With r2SCAN, we obtain for a (100) slab of Sn2BeMgP4 in I-4 a specific surface energy of 0.9 J m⁻².

Calculations on a (331) slab of AlCuSc2 in Fm-3m with r2SCAN yield a specific surface energy of 1.4 J m⁻².

Calculations on the (10-17) surface of LaThB4C2 in R-3m with r2SCAN yield a specific surface energy of 1.6 J m⁻².

With r2SCAN, we obtain for a (211) slab of Be4Sr3BaF16 in Pm (remark: perhaps lowered by a distortion) a specific surface energy of 0.5 J m⁻².

Calculations on a (110) slab of Ga6Ge2BiAs3 in Cm with r2SCAN yield a specific surface energy of 0.5 J m⁻².

Calculations on the (11-20) surface of As2S3 in P63cm with r2SCAN+rVV10 yield a specific surface energy of 0.3 J m⁻².

Calculations on a (21-30) slab of Be3Tc in P63/mmc with r2SCAN yield a specific surface energy of 2.1 J m⁻².

With r2SCAN, we obtain for the (331) surface of Pb2Mn2O7 in Fd-3m a specific surface energy of 0.7 J m⁻².

With r2SCAN, we obtain for the (013) surface of TiMnAl in Imma a specific surface energy of 1.9 J m⁻².

Calculations on a (101) slab of Sn8BePd40Sc7 in I4/mmm with r2SCAN yield a specific surface energy of 1.4 J m⁻².

With r2SCAN+rVV10, we obtain for a (13-41) slab of Bi3Pt3Ba8 in R3 a specific surface energy of 0.6 J m⁻².

Calculations on the (100) surface of HgAl2O4 in Fd-3m with r2SCAN (remark: may be polar) yield a specific surface energy of 1.3 J m⁻².

With r2SCAN+rVV10, we obtain for a (0001) slab of UN in R-3m a specific surface energy of 2.5 J m⁻².

Calculations on a (211) slab of AlCoSr2O6 in Fm-3m with r2SCAN yield a specific surface energy of 1.1 J m⁻².

With r2SCAN+U, we obtain for the (0001) surface of Ca2Fe10O17 in P321 a specific surface energy of 2.2 J m⁻².

Calculations on a (001) slab of Nb2Hf4KN9 in C2/m with r2SCAN (remark: may be polar) yield a specific surface energy of 0.7 J m⁻².